Simulation summary

Within r2SCAN+rVV10, the strontium platinum bromide Sr₂PtBr₈ (space group C2/m) is found to have an electron effective mass for density of states calculations of 2.1 m_0, an effective DOS Nc (T = 300 K) of 7.7e+19 cm⁻³, a ΔE to next CB of 0.53 eV, an effective mass of a hole (m*h) of 1.8 m_0, an effective hole mass for density of states calculations of 3.3 m_0 and an effective valence band density of states (300 K) of 1.5e+20 cm⁻³.
Within r2SCAN+rVV10, BiTeSe (space group C2/m) (remark: elastically unstable) is found to have a stiffness matrix element C46 of -3.2 GPa.
ScTi₅Zn₆ intermetallic (space group C2/m) was studied in r²SCAN, where its net spin moment equals 0.00 μB per atom.
Within r2SCAN+rVV10, the potassium neptunium sulfide KNpS₂ (space group R3̄m) is found to have an ab-plane effective electron mass of 0.37 m_0 and an electron mass parallel to the c-axis of 0.72 m_0.
Ba₁₁Cd₈Bi₁₄ intermetallic (space group C2/m) was studied in r2SCAN+rVV10, where its occupation n_6p per Bi atom equals 4.5 and its DOS-weighted average of E − EF over occupied Bi 6p states equals -1.99 eV.
Y₃Ru₄Ga₄ intermetallic (space group I4̄3m) was studied in r²SCAN, where its interband part of Im ε(ω) at a photon energy of 3 eV equals 17 and its interband part of Im ε(ω) at a photon energy of 5 eV equals 6.9.
Ti₄MnPd₃ intermetallic (space group P4/mmm) was studied in r²SCAN, where its occupation n_3d per Ti atom equals 2.8, its DOS-weighted average of E − EF over occupied Ti 3d states equals -2.02 eV, its occupation n_3d per Mn atom equals 6.0, its DOS-weighted average of E − EF over occupied Mn 3d states equals -1.75 eV, its occupation n_4d per Pd atom equals 9.2 and its DOS-weighted average of E − EF over occupied Pd 4d states equals -3.90 eV.
Within r²SCAN, the cerium rhodium silicide CeRhSi (space group Pnma) is found to have a Vzz(Rh) of -2.14 ×10²¹ V/m², an asymmetry parameter of the electric field gradient at Rh of 0.65, a Vzz(Si) of -2.11 ×10²¹ V/m² and an asymmetry parameter of the electric field gradient at Si of 0.50.